Within rev-vdW-DF2//r2SCAN+rVV10, atomic N adsorbed on α-cristobalite SiO2(101) with 4.9 single silanols per nm² (coverage 0.61 per nm², reacted: NH (with H from the surface, on O)) (remark: the same calculation in r2SCAN+rVV10 missed its lab check; other products may be lower) is found to have a reactive adsorption energy from the gas (negative if exothermic) of -2.06 eV.
atomic H adsorbed on Si(111), with one Cl on each top Si atom (coverage 0.87 per nm², reacted: HCl (with Cl from the surface, unbound)) was studied in HSE06-D3//r2SCAN+rVV10 (remark: not checked against measurements; other products may be lower), where its reactive adsorption energy from the gas (negative if exothermic) equals -0.65 eV.
XeF$_{2}$(ads) on bare monoclinic-phase HfO$_{2}$($\bar{1}$11) (coverage 0.76 per nm², reacted: split into Xe (on Hf) and 2 × F (on Hf), 2 Xe-F bonds opened) was studied in rev-vdW-DF2//r2SCAN+rVV10 (remark: not checked against measurements; other products may be lower), where its reactive adsorption energy from the gas (negative if exothermic) equals -2.36 eV.
InMe3 adsorbed on amorphous Al2O3 with 7.2 OH per nm² (coverage 0.90 per nm², reacted: split into InC2H6 (on O) and CH3 (on Al), 1 In-C bond opened) was studied in RPBE-D3//r2SCAN+rVV10 (remark: not checked against measurements; one small patch, and a learned potential made the glass; the surface is metastable, as it has a lower form; other products may be lower), where its reactive adsorption energy from the gas (negative if exothermic) equals -1.02 eV.